1. Ba₇La₁₆Cu₄Pt₄VO₄₀ in P1: HSE06 E_f -2.69 eV/atom
2. copper zirconium telluride Cu₄ZrTe₄ in P4̄3m: HSE06 computed smallest direct band-gap energy Eg,dir 2.26 eV, computed band gap with SOC 1.90 eV